Simulation summary

## AuRh5 (P4/mmm, no. 123), fixed Rh5Ni cell
PBEsol+DMFT results
computed bandgap: 0.00 eV

## Ga4InPSb4 (I-4, no. 82), fixed InAl4PSb4 cell
r2SCAN0 results
computed bandgap: 1.56 eV

## SnIn3Au8 (R3m, no. 160)
HSE03 results
computed bandgap: 0.00 eV

## AuCuRb2Cl2Br4 (I4/mmm, no. 139), P = 1.5 GPa
GW (G₀W₀@HSE06) results
remark: doubtful
computed bandgap: 0.99 eV

## GeC (germanium carbide) (R3m, no. 160)
DFT (PBEsol) results
computed bandgap: 1.93 eV

## Rb2Ag2HfTe4 (C2/m), +1% biaxial strain in the (001) plane
HSE06 hybrid DFT results
computed bandgap: 0.53 eV

## BeSe (beryllium selenide) (P-3m1, no. 164)
B1WC results
computed bandgap: 3.79 eV
measured: BeSe (F-43m): band gap 4.0 eV

## AlCaBr6 (Fm-3m, no. 225)
HSE03 results
computed bandgap: 0.00 eV

## BiRhSe (P2_13, no. 198), (111)-plane biaxial strain: +2%
HSE06 hybrid DFT results
computed bandgap: 0.55 eV

## Ru2PuSi2 (Fmmm, no. 69), (001) plane strained biaxially by +3.6%, remaining dimensions unchanged
PBEsol+SOC results
remark: not the ground state
computed bandgap: 0.00 eV

## Al2Ga4PSb5 (P3m1, no. 156)
HSE06 hybrid DFT results
computed bandgap: 0.47 eV

## Al4As3Sb (I2_12_12_1, no. 24)
HSE06 hybrid DFT results
computed bandgap: 1.92 eV

## delafossite copper aluminum dioxide (R-3m, no. 166), uniaxial strain ∥ [0001]: -2%
r2SCAN0 results
computed bandgap: 4.70 eV

## GaInCu2S4 (I-42m, no. 121), P = 4.5 GPa
DFT-LDA results
computed bandgap: 0.37 eV

## Sr2CdH6 (I4/mmm), on the lattice of Ba2CdH6
HSE06 hybrid DFT results
computed bandgap: 1.86 eV

## Ca2SiSe4 (Cmmm, no. 65)
HSEsol results
computed bandgap: 0.80 eV